Q: What does MACE-MPA-0 (machine-learned potential) give for MoNi2Sn (Fm-3m, #225)?
A: The E_f is 0.12 eV per atom.